Calculated properties

* cubic PdSe2, Co(Pd), 25% Co-doped: rev-vdW-DF2 lattice constant a 6.111 Å, mean distance from the doped site to its 6 nearest neighbours 2.407 Å, change in volume per atom -5.479 %
* In2Au3Pd2Ni2 (No. 8): SOGGA density of states within about 0.4 eV of the Fermi level 0.566 states/eV per atom, energy of mixing from Pd4Au3In2 and Ni4Au3In2 in the C2/m structure 21.77 meV/atom